{"compound": "monoclinic Sn2GeSi11C2", "space_group": "Cm", "method": "MACE-MPA-0 (machine-learned potential)", "bulk modulus [GPa]": 65}
{"compound": "alpha-LiGaO2", "method": "MACE-MPA-0 (machine-learned potential)", "bulk modulus [GPa]": 125}